Computed values

According to harmonic transition-state theory on optB88-vdW//rev-vdW-DF2, the surface reaction MoO₂Cl₂(ads) + Si(ads) → MoO₂Cl(ads) + SiCl(ads) on Mo(111) (remark: the same calculation in rev-vdW-DF2 missed its lab check on barriers) has a log10 of the forward rate constant in s⁻¹ (200 °C, per site at unit coverages) of 7.4, a log10 of the forward rate constant in s⁻¹ (300 °C, per site at unit coverages) of 8.6 and a log10 of the forward rate constant in s⁻¹ (400 °C, per site at unit coverages) of 9.5.

According to harmonic transition-state theory on rev-vdW-DF2, the decomposition of surface-bound CH₃CH(CH₃)CH₂CH(CH₃)CH₃ to surface-bound CH₃CH(CH₃)CH₂C(CH₃)CH₃ and hydrogen adatom on Ru(0001) (remark: this method missed its lab check on barriers) has a log10 of the forward rate constant in s⁻¹ (200 °C) of 5.1, a log10 of the forward rate constant in s⁻¹ (300 °C) of 6.4, a log10 of the forward rate constant in s⁻¹ (400 °C) of 7.3, a log10 of the backward rate constant in s⁻¹ (300 °C, per site at unit coverages) of 6.5 and a log10 of the reaction probability per collision from the gas (300 °C) of -3.3.

According to harmonic transition-state theory on optB88-vdW//rev-vdW-DF2, the elementary step CCHCHCCHC* → CHCCHCHC* + C* over Rh(111) in the presence of 4.0 preadsorbed N* per nm² (1.01 nm² cell) (remark: the same calculation in rev-vdW-DF2 missed its lab check on clean surfaces' barriers; the layer rearranges into a higher form than its reference, and a lower one may exist) has a log10 of the forward rate constant in s⁻¹ (200 °C) of -0.7, a log10 of the forward rate constant in s⁻¹ (300 °C) of 1.9, a log10 of the forward rate constant in s⁻¹ (400 °C) of 3.6 and a log10 of the backward rate constant in s⁻¹ (300 °C, per site at unit coverages) of 2.6.

According to harmonic transition-state theory on r2SCAN+rVV10//rev-vdW-DF2, the reaction IrCl* → Ir* + Cl* on Ir(111) precovered with 7.8 CO per nm² (1.03 nm² cell) (remark: the same calculation in rev-vdW-DF2 missed its lab check on clean surfaces' barriers; the layer rearranges into a higher form than its reference, and a lower one may exist) has a log10 of the forward rate constant in s⁻¹ (200 °C) of -1.7, a log10 of the forward rate constant in s⁻¹ (300 °C) of 0.7, a log10 of the forward rate constant in s⁻¹ (400 °C) of 2.4 and a log10 of the backward rate constant in s⁻¹ (300 °C, per site at unit coverages) of 8.0.